DFT results

When Cs2MgCrH6 (cesium magnesium chromium hydride) [No. 164] is calculated with LDA, the ΔH_f is -0.36 eV/atom.